First-principles data

amorphous InGaZnO4 (cooled at 270 K/ps), In atom (bonded to 5 O at 2.09 to 2.23 Å), defect-free, quenched sample 3 / r2SCAN meta-GGA (remark: such values missed their lab check, which had only other elements; a learned potential made the glass) / C_Q (e²qQ/h) of ¹¹⁵In 234 MHz / electric field gradient asymmetry parameter 0.48
amorphous In-Ga-Zn-O (In:Ga:Zn = 2:1:1), In atom (bonded to 5 O; 3.48 Å from the defect) at interstitial H (charge +1; as a hydroxyl; nearest metals Ga at 2.5 Å, In at 2.6 Å, In at 2.6 Å, Zn at 2.8 Å and In at 2.9 Å) / r2SCAN meta-GGA (remark: such values missed their lab check, which had only other elements; a learned potential made the glass; the sign means little, as η is near 1) / C_Q (e²qQ/h) of ¹¹⁵In -317 MHz / electric field gradient asymmetry parameter 0.98
amorphous In-Ga-Zn-O (In:Ga:Zn = 2:1:3), In atom (bonded to 6 O at 2.09 to 2.47 Å), quenched structure 2, no defects / r2SCAN with semicore states (remark: such values missed their lab check, which had only other elements; a learned potential made the glass; the sign means little, as η is near 1) / C_Q (e²qQ/h) of ¹¹⁵In -245 MHz
amorphous In-Ga-Zn-O (In:Ga:Zn = 3:1:2), In atom (bonded to 5 O; to 6 O without the defect; 2.52 Å from the defect) at an O vacancy (charge 0; the missing O was bonded to 2 In and 2 Zn; nearest metals Zn at 1.7 Å, In at 2.0 Å, Zn at 2.3 Å, In at 2.5 Å and In at 3.2 Å) / HSE06 on r2SCAN geometries (remark: such values missed their lab check, which had only other elements; a learned potential made the glass; it may ionize in a larger cell; the sign means little, as η is near 1) / C_Q (e²qQ/h) of ¹¹⁵In 200 MHz
amorphous In-Ga-Zn oxide (In:Ga:Zn = 4:2:3), In atom (bonded to 5 O; 3.08 Å from the defect) at interstitial H (charge +1; as a hydroxyl; nearest metals In at 2.6 Å, In at 2.6 Å, In at 2.7 Å, Ga at 2.8 Å and In at 3.0 Å) / LAK on r2SCAN geometries (remark: such values missed their lab check, which had only other elements; a learned potential made the glass) / C_Q (e²qQ/h) of ¹¹⁵In -161 MHz
amorphous In-Ga-Zn-O (In:Ga:Zn = 5:1:3), In atom (bonded to 6 O; 3.85 Å from the defect) at interstitial H (charge -1; as H on metal; nearest metals Zn at 1.7 Å, In at 1.8 Å, Zn at 2.6 Å, Zn at 3.1 Å and Ga at 3.2 Å) / LAK on r2SCAN geometries (remark: such values missed their lab check, which had only other elements; a learned potential made the glass; usually not the lowest form at this charge) / C_Q (e²qQ/h) of ¹¹⁵In 151 MHz
amorphous In2O3, In atom (bonded to 6 O; 3.62 Å from the defect) at an O vacancy holding two H (charge +2; as one H on metal and a hydroxyl; the missing O was bonded to 4 In; nearest metals In at 2.0 Å, In at 2.1 Å, In at 2.7 Å, In at 2.8 Å and In at 3.8 Å) / HSE06 on r2SCAN geometries (remark: such values missed their lab check, which had only other elements; a learned potential made the glass) / C_Q (e²qQ/h) of ¹¹⁵In -137 MHz
amorphous In-Ga-Zn-O (In:Ga:Zn = 10:1:1), In atom (bonded to 6 O; to 5 O without the defect; 3.37 Å from the defect) at an O vacancy (charge +2; the missing O was bonded to 3 In; nearest metals In at 2.3 Å, In at 2.3 Å, In at 2.5 Å, In at 3.1 Å and In at 3.2 Å) / HSE06 on r2SCAN geometries (remark: such values missed their lab check, which had only other elements; a learned potential made the glass) / C_Q (e²qQ/h) of ¹¹⁵In 100 MHz
amorphous In-Ga-Zn-O (In:Ga:Zn = 2:1:2), In atom (bonded to 5 O; 3.08 Å from the defect) at interstitial H (charge -1; as a hydroxyl; nearest metals Zn at 2.5 Å, In at 2.7 Å, Ga at 2.7 Å, Ga at 2.9 Å and Ga at 3.0 Å) / HSE06 on r2SCAN geometries (remark: such values missed their lab check, which had only other elements; a learned potential made the glass; it may ionize in a larger cell; metals trap two of the electrons, and in HSE06 such forms are almost never as stable as charge +1; includes a lasting rearrangement of the glass) / C_Q (e²qQ/h) of ¹¹⁵In 240 MHz
amorphous In-Ga oxide (In:Ga = 3:1), In atom (bonded to 6 O; 3.59 Å from the defect) at an O vacancy holding two H (charge 0; as two H on metals; the missing O was bonded to 1 In and 2 Ga; nearest metals Ga at 1.8 Å, In at 2.2 Å, Ga at 2.5 Å, Ga at 2.9 Å and Ga at 3.5 Å) / r2SCAN meta-GGA (remark: such values missed their lab check, which had only other elements; a learned potential made the glass) / C_Q (e²qQ/h) of ¹¹⁵In 224 MHz / electric field gradient asymmetry parameter 0.87
amorphous In-Ga-Zn-O (In:Ga:Zn = 4:1:1), In atom (bonded to 6 O at 2.09 to 2.32 Å), quenched structure 2, no defects / r2SCAN with semicore states (remark: such values missed their lab check, which had only other elements; a learned potential made the glass; the sign means little, as η is near 1) / C_Q (e²qQ/h) of ¹¹⁵In 285 MHz
amorphous indium zinc oxide with an atomic In:Zn ratio of 1:1, In atom (bonded to 6 O; 2.59 Å from the defect) at interstitial H (charge +1; as a hydroxyl; nearest metals In at 2.3 Å, Zn at 2.5 Å, In at 2.6 Å, In at 2.6 Å and In at 2.9 Å) / LAK on r2SCAN geometries (remark: such values missed their lab check, which had only other elements; a learned potential made the glass) / C_Q (e²qQ/h) of ¹¹⁵In -192 MHz